Computed values

PBEsol on HSE06 geometries run on monoclinic hafnium oxide, substitutional Ag impurity at the Hf site, charge 0, spin 1/2, about C1 symmetry, nucleus: Hf with 7 O at 2.04 to 2.26 Å, 2.1 Å from the atom with the most spin finished: Voronoi spin population of the atom = -0.006 electrons
DD-PBE0 on HSE06 geometries run on InP (indium phosphide), P-on-In antisite defect next to a P-on-In antisite defect, charge +1, spin 1/2, about C1 symmetry, nucleus: In with 4 P at 2.54 to 2.61 Å, 6.35 Å from the atom with the most spin (remark: this charge is never the stable one) finished: Voronoi spin population of the atom = 0.016 electrons
HSE run on 4H-SiC (space group P63mc), interstitial Ru, 4H polytype, charge +1, spin 1/2, about Cs symmetry, nucleus: Si with 4 C at 1.84 to 1.88 Å, 4.01 Å from the atom with the most spin finished: Voronoi spin population of the atom = 0.029 electrons, PAW-sphere s spin population of the atom = 0.007 electrons, net p-electron spin within the atom's projector augmented-wave sphere = 0.017 electrons, d-projected spin magnetization within the atom's PAW sphere = 0.001 electrons
HSE run on Ge (germanium), Cu on a lattice site, at the measured lattice, charge -2, spin 1/2, about Cs symmetry, nucleus: Ge with 4 Ge at 2.45 to 2.46 Å, 4.1 Å from the atom with the most spin, mean of 2 alike (remark: probably depends on the cell's size; sensitive to the k-mesh) finished: Voronoi spin population of the atom = 0.030 electrons, PAW-sphere s spin population of the atom = 0.002 electrons, net p-electron spin within the atom's projector augmented-wave sphere = 0.018 electrons, d-projected spin magnetization within the atom's PAW sphere = 0.001 electrons
DD-PBE0 on HSE06 geometries run on Si (silicon), Au on a lattice site next to interstitial Li, charge +1, spin 3/2, about C3v symmetry, nucleus: Si with 4 Si at 2.35 to 2.36 Å, 5.86 Å from the atom with the most spin, mean of 3 alike (remark: the ground state is unsure) finished: Voronoi spin population of the atom = 0.037 electrons
r²SCAN on HSE06 geometries run on monoclinic ZrO2 (space group P21/c), F on O's site next to Ti on Zr's site, charge -1, spin 1, on the O site with 3 Zr at a mean 2.09 Å, about C1 symmetry, nucleus: O with 3 Zr at 2.12 to 2.20 Å and 1 Ti at 2.29 Å, 2.29 Å from the atom with the most spin finished: Voronoi spin population of the atom = 0.023 electrons
r²SCAN on HSE06 geometries run on α-alumina, substitutional Ge impurity at the Al site next to a substitutional Si impurity at the Al site, charge +1, spin 1/2, about C1 symmetry, nucleus: Si with 6 O at 1.73 to 1.88 Å, part of the defect, 3.69 Å from the atom with the most spin (remark: this charge is never the stable one) finished: Voronoi spin population of the atom = 0.004 electrons
DD-PBE0 on HSE06 geometries run on hafnon (hafnium silicate), Si-on-Hf antisite defect next to a Hf vacancy, charge 0, spin 1, about C1 symmetry, nucleus: Si with 4 O at 1.60 to 1.70 Å, 4.42 Å from the atom with the most spin finished: Voronoi spin population of the atom = -0.005 electrons
r²SCAN on HSE06 geometries run on zinc-blende GaAs (space group F-43m), interstitial Ta, charge +2, spin 3/2, about Td symmetry, nucleus: Ga with 4 As at 2.37 to 2.54 Å and 1 Ta at 2.68 Å, 2.68 Å from the atom with the most spin, mean of 4 alike finished: Voronoi spin population of the atom = 0.053 electrons
r²SCAN on HSE06 geometries run on hexagonal lanthanum oxide, substitutional Al impurity at the La site next to a native O interstitial, charge +1, spin 1/2, about C1 symmetry, nucleus: La with 7 O at 2.34 to 2.82 Å, 5.02 Å from the atom with the most spin finished: Voronoi spin population of the atom = 0.002 electrons
PBEsol on HSE06 geometries run on rutile (titanium dioxide), substitutional Tc impurity at the Ti site, charge +2, spin 1/2, about C2 symmetry, nucleus: Tc with 6 O at 1.74 to 2.12 Å, part of the defect and with the most spin finished: Voronoi spin population of the atom = 0.690 electrons
HSE run on beta-gallium oxide (space group C2/m, #12), substitutional Be impurity at the Ga site next to a substitutional F impurity at the O site, charge +1, spin 1/2, on the Ga site with 4 O at a mean 1.84 Å and the O site with 3 Ga at a mean 1.91 Å, about C1 symmetry, nucleus: F with 1 Be at 1.71 Å, part of the defect, 2.63 Å from the atom with the most spin finished: Voronoi spin population of the atom = 0.008 electrons, net p-electron spin within the atom's projector augmented-wave sphere = 0.007 electrons